{"formula": "ZnTe", "case": "potassium interstitial defect (K_{i})", "xc": "DD-RSH-CAM", "remark": "this charge state isn't settled", "nearest-neighbour distance dNN of K (neighbour: Te), charge -1 [Å]": 3.01}